First-principles data

grain-boundary Be in bcc Mo, S3 (112)[1-10] symmetric tilt boundary, solute coverage of one atom per 0.73 nm² by r2SCAN meta-GGA (remark: not checked against measurements) → free-surface segregation energy, ΔE_seg^FS, relative to substitutional solute in bulk Mo, for the lowest-energy site on either fracture surface (negative = segregation favored) -0.99 eV